Computed values

Calculations on Agᵢ diffusion in 4H-carborundum (space group No. 186) (path: the lowest for long-range travel within one plane, charge +1) with DFT-PBEsol (remark: a rival form or path lies close; not checked against measurements) yield a ΔV_m (> 0 if the migration barrier rises under compression) of 1.6 Å^3, a ∂E_m/∂ε_biax in the (001) plane, tensile strain positive of 61 meV/%, a smallest signed change in migration barrier per unit tensile strain over all orientations, uniaxial stress along [100] of 13 meV/% and an upper limit over orientations of the slope of hopping barrier versus tensile strain, uniaxial loading along [100] of 44 meV/%. With hybrid DFT (HSE06), we obtain for Si migration by the vacancy mechanism in wurtzite GaN (space group P63mc) (path: the lowest for long-range travel within one plane, on Ga's site, paired with a vacancy of Ga, charge -2) (remark: a rival form or path lies close; not checked against measurements) a ΔV_m (> 0 if the migration barrier rises under compression) of -4.8 Å^3, a ∂E_m/∂ε_biax in the (001) plane, tensile strain positive of 67 meV/%, a smallest signed change in migration barrier per unit tensile strain over all orientations, uniaxial stress along [100] of -28 meV/% and an upper limit over orientations of the slope of hopping barrier versus tensile strain, uniaxial loading along [100] of 125 meV/%. Calculations on Hᵢ diffusion in ZB gallium monoarsenide (path: the lowest for long-range travel, charge +1) with DFT-PBEsol (remark: the same calculation in r2SCAN missed its lab check) yield a ΔV_m (> 0 if the migration barrier rises under compression) of -6.4 Å^3, a lowest slope of migration energy vs. tensile biaxial strain in the (001) plane among hop orientations of 19 meV/%, a highest slope of migration energy vs. tensile biaxial strain in the (001) plane among hop orientations of 53 meV/%, a smallest signed change in migration barrier per unit tensile strain over all orientations, uniaxial stress along [110] of 6 meV/% and an upper limit over orientations of the slope of hopping barrier versus tensile strain, uniaxial loading along [110] of 46 meV/%. With DFT-PBEsol, we obtain for Inᵢ diffusion in monoclinic zirconium oxide (space group No. 14) (path: the lowest for long-range travel within one plane, charge +3) (remark: a rival form or path lies close; not checked against measurements) a ΔV_m (> 0 if the migration barrier rises under compression) of 10.9 Å^3, a ∂E_m/∂ε_biax in the (001) plane, tensile strain positive of -57 meV/% and a slope of the hopping barrier versus tensile strain for uniaxial loading along [100] of -53 meV/%. Calculations on Pt migration by the vacancy mechanism in Mo (space group Im-3m) (path: the lowest for long-range travel, on Mo's site, paired with a vacancy of Mo) with RPBE (remark: a rival form or path lies close; the same calculation in PBEsol missed its lab check) yield a ΔV_m (> 0 if the migration barrier rises under compression) of 0.5 Å^3, a lowest slope of migration energy vs. tensile biaxial strain in the (110) plane among hop orientations of -79 meV/%, a highest slope of migration energy vs. tensile biaxial strain in the (110) plane among hop orientations of 26 meV/%, a smallest signed change in migration barrier per unit tensile strain over all orientations, uniaxial stress along [100] of -49 meV/% and an upper limit over orientations of the slope of hopping barrier versus tensile strain, uniaxial loading along [100] of 18 meV/%. Calculations on vacancy-assisted diffusion of substitutional Ga on Nb sites in bcc columbium (path: the lowest for long-range travel) with RPBE (remark: an unconfirmed saddle; the same calculation in PBEsol missed its lab check) yield a ΔV_m (> 0 if the migration barrier rises under compression) of 2.1 Å^3, a lowest slope of migration energy vs. tensile biaxial strain in the (110) plane among hop orientations of -44 meV/%, a highest slope of migration energy vs. tensile biaxial strain in the (110) plane among hop orientations of 22 meV/% and a slope of the hopping barrier versus tensile strain for uniaxial loading along [100] of -6 meV/%. With DFT (r2SCAN), we obtain for Mnᵢ diffusion in zincite (zinc monoxide) (path: the lowest for long-range travel, charge +2) (remark: a rival form or path lies close; not checked against measurements) a ΔV_m (> 0 if the migration barrier rises under compression) of 1.5 Å^3. Calculations on vacancy-assisted diffusion of substitutional Ru on Co sites in hcp cobalt metal (space group No. 194) (path: the lowest for long-range travel) with DFT-PBEsol (remark: a rival form or path lies close; the same calculation in RPBE missed its lab check) yield a ΔV_m (> 0 if the migration barrier rises under compression) of 1.8 Å^3, a ∂E_m/∂ε_biax in the (001) plane, tensile strain positive of -27 meV/%, a smallest signed change in migration barrier per unit tensile strain over all orientations, uniaxial stress along [100] of -43 meV/% and an upper limit over orientations of the slope of hopping barrier versus tensile strain, uniaxial loading along [100] of 55 meV/%. With DFT-PBEsol, we obtain for Coᵢ diffusion in indium gallium zinc oxide (space group No. 10) (with its cations ordered, path: the lowest for long-range travel along one line, charge +2) (remark: a rival form or path lies close; not checked against measurements) a ΔV_m (> 0 if the migration barrier rises under compression) of -1.1 Å^3. Calculations on Zr migration by the interstitial mechanism in α-Al2O3 (space group R-3c) (path: the lowest for long-range travel along one line, charge +2) with DFT (r2SCAN) (remark: a rival form or path lies close; not checked against measurements) yield a ΔV_m (> 0 if the migration barrier rises under compression) of 1.8 Å^3, a ∂E_m/∂ε_biax in the (001) plane, tensile strain positive of -61 meV/%, a smallest signed change in migration barrier per unit tensile strain over all orientations, uniaxial stress along [100] of -69 meV/% and an upper limit over orientations of the slope of hopping barrier versus tensile strain, uniaxial loading along [100] of 5 meV/%. Calculations on vacancy-assisted diffusion of substitutional vanadium on Ir sites in fcc iridium (path: the lowest for long-range travel) with DFT-PBEsol (remark: a rival form or path lies close; this method missed its lab check) yield a ΔV_m (> 0 if the migration barrier rises under compression) of 3.0 Å^3, a lowest slope of migration energy vs. tensile biaxial strain in the (111) plane among hop orientations of -174 meV/%, a highest slope of migration energy vs. tensile biaxial strain in the (111) plane among hop orientations of -82 meV/%, a smallest signed change in migration barrier per unit tensile strain over all orientations, uniaxial stress along [100] of -154 meV/% and an upper limit over orientations of the slope of hopping barrier versus tensile strain, uniaxial loading along [100] of 31 meV/%. Calculations on Nᵢ diffusion in ordered Hf₀.₅Zr₀.₅O₂ (space group No. 7) (an ordered alloy, path: the lowest for long-range travel along one line, charge -3) with DFT (r2SCAN) (remark: a rival form or path lies close; not checked against measurements) yield a ΔV_m (> 0 if the migration barrier rises under compression) of -3.1 Å^3, a ∂E_m/∂ε_biax in the (001) plane, tensile strain positive of 145 meV/% and a slope of the hopping barrier versus tensile strain for uniaxial loading along [100] of 74 meV/%.